## amorphous SiO2 with 4.1 OH per nm², tetrakis(dimethylamido)molybdenum adsorbed, 1.45 nm² cell, gas at 10 Pa
transition-state theory on HSE06-D3(BJ)//r2SCAN+rVV10 results
remark: not checked against measurements; one patch of a glass that a learned potential made; the slab has a lower form
log10 of the equilibrium fractional coverage by the intact molecule, ignoring reactions (250 °C): -2.6

## a-TiO$_2$ (4.1 OH/nm²), tetrakis(dimethylamido)titanium adsorbed, 1.46 nm² cell, gas at 10 Pa
transition-state theory on ωB97M-V//r2SCAN+rVV10 results
remark: not checked against measurements; one patch of a glass that a learned potential made
log10 of the equilibrium fractional coverage by the intact molecule, ignoring reactions (250 °C): -3.1

## a-HfO$_2$ (6.7 OH/nm²), MoCl5 adsorbed on a full inhibitor layer of butylphosphonic acid (bound by BuPO3H2 + OH* → PC4H10O3* + H2O; 3.3 per nm²), 1.19 nm² cell, gas at 10 Pa
transition-state theory on rev-vdW-DF2//r2SCAN+rVV10 results
remark: not checked against measurements; one patch of a glass that a learned potential made; the adsorbed precursor has a lower state, perhaps behind a barrier; with estimated vibrations
log10 of the equilibrium fractional coverage by the intact molecule, ignoring reactions (400 °C): -9.6

## clean Cu(111) surface, tetrakis(dimethylamido)titanium adsorbed, 0.88 nm² cell, gas at 10 Pa
transition-state theory on r2SCAN+rVV10 results
remark: crowded by its periodic images
log10 of the equilibrium fractional coverage by the intact molecule, ignoring reactions (250 °C): -3.5

## bare W(110), bis(ethylcyclopentadienyl)ruthenium adsorbed on a full inhibitor layer of butylphosphonic acid (bound by BuPO3H2 → PC4H10O3* + ½ H2; 5.4 per nm²), 1.48 nm² cell, gas at 10 Pa
transition-state theory on optB88-vdW//r2SCAN+rVV10 results
remark: not checked against measurements; with estimated vibrations
log10 of the equilibrium fractional coverage by the intact molecule, ignoring reactions (250 °C): -8.0

## a-Si$_3$N$_4$ with 4.3 NH$_2$/nm² and 4.3 NH/nm², bis(cyclopentadienyl)ruthenium adsorbed on a full inhibitor layer of acetylacetone (enol) (bound by Hacac + NH2* → C5H7O2* + NH3; 3.4 per nm²), less one molecule per cell,, 1.16 nm² cell, gas at 10 Pa
transition-state theory on optB88-vdW//r2SCAN+rVV10 results
remark: not checked against measurements; one patch of a glass that a learned potential made; the slab has a lower form; with estimated vibrations
log10 of the equilibrium fractional coverage by the intact molecule, ignoring reactions (250 °C): -4.5

## pristine TiN(100), MoOCl4 adsorbed on a full inhibitor layer of ethanol (bound by EtOH → C2H5O* + ½ H2; 6.7 per nm²), 1.78 nm² cell, gas at 10 Pa
transition-state theory on optB88-vdW//r2SCAN+rVV10 results
remark: not checked against measurements; each molecule is taken to wait as the bound ion; the adsorbed precursor is ionized, so this holds only at about one per cell; with estimated vibrations
log10 of the equilibrium fractional coverage by the intact molecule, ignoring reactions (400 °C): -1.0

## amorphous Al2O3 with 7.2 OH per nm², bis(ethylcyclopentadienyl)ruthenium adsorbed on a full inhibitor layer of ethanol (bound by EtOH + OH* → C2H5O* + H2O; 5.4 per nm²), less one molecule per cell,, 1.11 nm² cell, gas at 10 Pa
transition-state theory on rev-vdW-DF2//r2SCAN+rVV10 results
remark: not checked against measurements; one patch of a glass that a learned potential made; the slab has a lower form; with estimated vibrations
log10 of the equilibrium fractional coverage by the intact molecule, ignoring reactions (250 °C): -7.6